DFT results

| formula | symmetry | case | method | remark | result |
|---|---|---|---|---|---|
| a-Si3N4 | - | reaction Si-N + NH3 → Si-NH2 + H-N of one molecule with one Si-N bond, at the transition state for one representative 1.74 Å Si–N bond, attacked Si coordinated by 4 N, leaving N by 3 Si at 118° and 124° to that bond | r2SCAN+rVV10 | a learned potential made the glass; other bonds change too; the highest of 2 saddles; the attacked bond doesn't fully break; a higher saddle may lie on the way | imag. freq. (rest of host fixed) 441 cm⁻¹; distance of the departing nitrogen atom from the attacked silicon atom 1.83 Å; internuclear distance r between the attacked silicon and the nitrogen of the attacking molecule 2.72 Å; distance d(N–H) between the molecule's N and the H being transferred 1.59 Å; r(leaving N···transferred H) 1.12 Å |
| single Ta atom on freestanding 1H-WS2 monolayer with two adjacent S vacancies in the top S layer | - | - | RPBE on r2SCAN+rVV10 geometries | the same calculation in r2SCAN+rVV10 missed its lab check | binding energy at the global-minimum site with respect to the free atom, positive if bound 5.70 eV; energy relative to an adatom on the pristine sheet at its deepest site -4.15 eV |
| the gas-phase ion-pair formation e⁻ + Ta(OMe)5 → Ta(OMe)4⁺ + OCH3⁻ + e⁻ | - | - | r2SCAN-D4//ωB97X-D3(BJ) | not checked against measurements | thermodynamic threshold (T = 0 K) 7.40 eV |
| interstitial Cl in a non-crystalline In-Ga-Zn mixed oxide (In:Ga:Zn = 1:3:2 by moles of metal) | - | at a site where it rests at charge -1 as a chloride ion, with Cl bonded to Zn at 2.52 Å, Ga at 2.59 Å, Ga at 2.64 Å, In at 2.93 Å, Fermi level at the conduction band minimum, against ½Cl2 | r2SCAN meta-GGA | a learned potential made the glass; not checked against measurements; one site in one model; includes a lasting rearrangement of the glass | defect formation energy E^f[X^q] for q = -1 -1.43 eV |
| monoclinic (P21/c) ZrO2 with Er on 6.25% of the cation sites and compensating vacancies on 1.56% of the O sites | - | clamped to the polar phase's (001) plane at 0% biaxial strain, in its own lowest orientation, one quasi-random Zr30Er2O63 cell | r2SCAN+rVV10 | not checked against measurements | smallest pseudocubic lattice constant 5.075 Å; length of the middle pseudocubic axis 5.279 Å; longest pseudocubic axis 5.307 Å |
| gaseous benzotriazole | - | - | ωB97X-D3(BJ) | - | C-H bond distance 1.093 Å; minimum bond length d_min(C–C) 1.383 Å; longest C–C bond distance 1.421 Å; r_min(C–N bond) 1.365 Å; largest bond distance r(C–N) 1.386 Å; N-H bond distance 1.006 Å |
| amorphous ternary oxide containing indium and gallium in a mole ratio of 1 to 5 | - | Ga atom (bonded to 6 O; 3.68 Å from the defect) at interstitial H (charge -1; as H on metal; nearest metals Ga at 1.5 Å, Ga at 2.5 Å, In at 2.5 Å, Ga at 3.0 Å and Ga at 3.2 Å) | LAK on r2SCAN geometries | such values missed their lab check; a learned potential made the glass; usually not the lowest form at this charge; includes a lasting rearrangement of the glass; the sign means little, as η is near 1 | ⁷¹Ga QCC (C_Q) -7.6 MHz |
| the reaction cyclo[CH(O)CHCHCHCHCH]* → cyclo[CCHCHCH(O)CHCH]* + H* on Mo(110) | - | - | harmonic transition-state theory on r2SCAN+rVV10//rev-vdW-DF2 | the same calculation in rev-vdW-DF2 missed its lab check on barriers | log10 k_fwd (s⁻¹) at 200 °C 3.3; log10 k_fwd (s⁻¹) at 300 °C 5.1; log10 k_fwd (s⁻¹) at 400 °C 6.3; log10 of the reverse reaction rate per site in s⁻¹ at unit coverages and 300 °C 4.1 |
| Cu2Sc | I4/mmm | - | TASK | not checked against measurements | SF, summed over both spins 21.3 Å⁻²; mean Fermi velocity vF 6.78 ×10⁵ m/s; Fermi-level DOS per atom 0.326 states/(eV atom) |
| a free-standing (101) film of 6 cation layers cut from tetragonal (P42/nmc) Hf0.5Zr0.5O2 | - | indexed on a 3.6 × 3.6 × 5.2 Å cell, Hf and Zr in alternate planes, bare, doped with 2 Gd for Hf and 1 O vacancy per 45 Å² cell, dopants in the middle layers | PBEsol on r2SCAN+rVV10 geometries | not checked against measurements; the doped film is only metastable | E_sol vs. Gd2O3 (bixbyite, consumed) and HfO2 (monoclinic, released) -0.265 eV per Gd; size of the change in the vacuum-level discontinuity caused by doping 0.43 eV |
| atomic P adsorbed on Al/Ni-terminated NiAl(110) | - | - | rev-vdW-DF2 | - | closest P(ads)–Ni(surf) contact 2.23 Å; closest P(ads)–Al(surf) contact 2.45 Å |
| gaseous InH2Br⁺ | - | doublet, cation of: bromodihydridoindium | ωB97X-D3(BJ) | - | In Hirshfeld charge 0.77 e; Hirshfeld atomic charge of each H -0.04 e; Br Hirshfeld charge 0.32 e; unpaired spin population on indium from Hirshfeld analysis 0.02; Hirshfeld spin on each H 0.01; unpaired spin population on bromine from Hirshfeld analysis 0.97 |
| 180° ferroelectric domain wall parallel to (010) in the polar orthorhombic (Pca2_1) phase of HfO2 | - | with the tetragonal pattern reversed and the polar layers in register, which is locally Pbca, strained across the polar axis by 0% along a and +3% along b | r2SCAN+rVV10 | not checked against measurements | domain-wall energy -10.9 mJ/m²; barrier for the whole wall to move one step, with oxygen staying in its cation tetrahedron 610.0 mJ/m²; critical field for rigid domain-wall motion at 0 K with oxygen remaining in its cation tetrahedron 42 MV/cm; change in polarization across the wall, with oxygen staying in its cation tetrahedron 99.9 μC/cm²; normal expansion at the domain wall, δ⊥ -2 pm |
| Σ67 (337)[1-10] symmetric tilt grain boundary in fcc Al | - | - | r2SCAN meta-GGA | a lower structure may exist | nearest-neighbour Al–Al spacing (minimum) 2.62 Å |
| tetragonal (P42/nmc) ZrO2 with In on 3.12% of the cation sites and Nb on 3.12% of the cation sites | - | stress-free, one quasi-random Zr30InNbO64 cell | r2SCAN+rVV10 | this method missed its lab check | relative energy with respect to the ferroelectric Pca2_1 phase 25.7 meV per formula unit |
| the product complex of the gas-phase ligand exchange NbCl5 + AlI3 → NbCl4I + AlClI2 | - | singlet | PW6B95-D3(BJ)//ωB97X-D3(BJ) | not checked against measurements | 298 K enthalpy referenced to the isolated reactants -103.7 kJ/mol |
| a-InGaZnO4 at a low density of 5.53 g/cm³ | - | O atom (bonded to 1 In and 3 Ga at 1.87 to 2.31 Å), non-defective cell, melt-quench realization 7 | LAK on r2SCAN geometries | such values missed their lab check; a learned potential made the glass | ¹⁷O quadrupolar coupling constant C_Q 3.61 MHz |
| amorphous 4:1:1 indium-gallium-zinc oxide | - | pristine | r2SCAN meta-GGA | such values missed their lab check; a learned potential made the glass | per-sample mean magnitude of the ¹⁷O nuclear quadrupole coupling constant C_Q, averaged across 4 quenched samples 3.22 MHz; minimum over 4 quenched structures of the average absolute quadrupolar coupling C_Q for ¹⁷O 2.98 MHz; mean absolute ¹⁷O quadrupolar coupling constant C_Q (maximum of 4 quenched samples) 3.38 MHz; scatter (1σ) of the mean size of the quadrupole coupling C_Q of ¹⁷O (over 4 quenched samples) 0.17 MHz; mean size of the quadrupole coupling C_Q of ⁶⁷Zn (mean over 4 quenched samples) 24.1 MHz; mean size of the quadrupole coupling C_Q of ⁶⁷Zn (lowest of 4 quenched samples) 21.7 MHz |
| reaction H2O2 + Ga(OH)2(AsH2)(H2O) → H2O + Ga(OH)2(OAsH2)(H2O) in aqueous solution | - | undissociated species, c = 1 mol/L, pure H2O as implicit solvent only | DLPNO-CCSD(T)/CBS//B3LYP-D4 plus ωB97M-V/SMD solvation | checked against only a few measurements | free energy of reaction ΔGr (T = 25 °C) -316.4 kJ/mol |
| free-standing 2H-MoS2 ML with Zr at one Mo site and an H atom adsorbed beside it | - | - | HSE06 hybrid DFT | the same atoms are lower as another defect; such sites, shapes and spins missed their lab check | shortest Zr–S interatomic distance at charge +1 2.49 Å; net Bader charge of Zr in the +1 charge state 1.92 e; shortest H–S interatomic distance at charge +1 1.35 Å; height of the H atom above the outermost atomic plane (q = +1) 1.28 Å; net Bader charge of H in the +1 charge state 0.10 e; total magnetic moment (spin only) in charge state 0 1 Bohr magnetons |
| Si (Fd-3m) with Te on 1.56% of the Si sites (7.7×10²⁰ cm⁻³) | - | periodic array of neutral dopants, at the undoped r2SCAN lattice, no spin-orbit coupling | HSE06 on r2SCAN geometries | not checked against measurements | host-core-aligned shift of the valence band maximum (VBM) with doping -0.081 eV; unfolded spectral weight of the valence band maximum 98 %; atom-projected weight of Te at the valence band edge EV 2.8 %; shift of the conduction band minimum on doping, referenced to the host atomic cores -0.214 eV; conduction-band-edge spectral weight after doping 77 %; projection of the CBM state onto Te 9.8 % |
| the reaction CH3CH2CH2CH* → CH3CH2CH2C* + H* on W(110) | - | - | RPBE//rev-vdW-DF2 | - | activation barrier relative to the adsorbed reactant 0.10 eV |
| splitting of SiI3CH3* into CH3* and SiI3* on the C54-TiSi2(111) surface with silicon as the outermost layer | - | - | optB88-vdW//rev-vdW-DF2 | not checked against measurements | ΔrE for separately adsorbed species -0.41 eV |
| Ga(OH)2(H2O)–PH2 + H3O⁺(aq) (Ga–P acid hydrolysis, GaP cluster model) | - | hydrolysis in 1 M etchant with 4 extra explicit solvent waters | PBE0-D3(BJ)/SMD//B3LYP-D4 | this method missed its lab check; in ωB97M-V/SMD it lies below a neighboring minimum, so is no barrier from that side; includes the metal's uptake of water; the metal may hold too few waters | ΔG of TS2 vs. separated reactants (Ga–P cleavage, 25 °C) -3.0 kJ/mol |
| interstitial F in a stack of amorphous HfO2 between TiN(001) electrodes with 5.2 more O per nm² | - | 8.8 Å from the electrode's outer plane at interface 1, in the amorphous HfO2, 8.6×10¹³ per cm² | LAK | one site in one model; only one void was searched; not checked against measurements | formation energy at the metal gate Fermi level, chemical potential from F2 molecules -3.36 eV |
| ZrN | Fm-3m | H trapped at a vacancy of N | r2SCAN meta-GGA | not checked against measurements | log10 of the vacancy concentration per host atom required to trap 50% of the H at 100 °C -26.9; log10 of the vacancy concentration per host atom required to trap 50% of the H at 400 °C -15.1; log10 of the vacancy concentration per host atom required to trap 50% of the H at 800 °C -9.6 |
| quartz (SiO2) | P3_221 | As_{Si}-B_{Si} complex, charge 0, atom: O with 1 As at 1.64 Å and 1 B at 1.71 Å, 1.6 Å from the defect | PBEsol ΔSCF on r2SCAN geometries | such values missed their lab check | O 1s core-level binding energy shift from the defect-free crystal -0.25 eV |
| amorphous Ta2O5 with 4.7 OH per nm² | - | reaction Mo(PhEt)2 → Mo(PhEt)* + PhEt (Mo(PhEt)2 = bis(ethylbenzene)molybdenum), 1.27 nm² cell, gas at 10 Pa | transition-state theory on r2SCAN+rVV10 | this method missed its lab check on sticking probabilities; a lower path may exist; crowded by its periodic images; from a constrained structure, not a true saddle; one patch of a glass that a learned potential made; the slab has a lower form; with estimated vibrations | log10(ν / s⁻¹) of the reaction out of the adsorbed state at 250 °C 12.5; decadic logarithm of the rate coefficient in s⁻¹ for reaction out of the adsorbed state at 250 °C -11.7 |
| Cs–Os pair (neutral atoms, isolated) | - | lowest-lying state found, rV(r)/(Z_1Z_2) in atomic units | scalar-relativistic r2SCAN | not checked against measurements | Coulomb screening function at an internuclear distance of 0.4 Å 0.0584; Coulomb screening function at an internuclear distance of 0.45 Å 0.0457; Coulomb screening function at an internuclear distance of 0.5 Å 0.0365; Coulomb screening function at an internuclear distance of 0.6 Å 0.0243; Coulomb screening function at an internuclear distance of 0.7 Å 0.0164; Coulomb screening function at an internuclear distance of 0.8 Å 0.0111 |
| gaseous TiClBr⁻ | - | quartet, anion of: bromochlorotitanium | ωB97X-D3(BJ) | a ground state's spin is unsure; the ion may have a lower form | ZPE correction 0.037 eV |
| cleavage of oxygen from surface-bound HCO, with CH and O both staying adsorbed, on CoSi2(111) terminated by silicon | - | - | r2SCAN+rVV10//rev-vdW-DF2 | the same calculation in rev-vdW-DF2 missed its lab check | activation barrier relative to the adsorbed reactant 1.09 eV |
| free-standing ZrO2 slab (parent phase: polar orthorhombic Pca21, orientation: (101), cation layers: 8) | - | c-axis polarization, 1 H2O added to each side of the slab, in-plane cell area 37 Å² | LDA on r2SCAN+rVV10 geometries | not checked against measurements; includes the effect of the field from its faces' net charge; it may have no barrier to the lower form; only metastable | surface excess energy per unit area relative to the parent crystal and gaseous H2O at 0 K, averaged over both sides 1.099 J/m2; ΔE vs. bulk m-phase (P21/c) and free H2O at 0 K 358.0 meV per cation |